Computed values

Calculations on Co3Al2 (P4/mmm) (+1.5% biaxial strain in the (001) plane, other dimensions held) with SevenNet-0 (machine-learned potential) yield an energy relative to the unstrained cell of 6.553 meV/atom and a mean in-plane stress, positive in tension of 5.836 GPa. With r2SCAN meta-GGA, we obtain for ZnGa2SeTe3 (P1) (P1 order with 42% unlike pairs) a volume of 29 Å³/atom.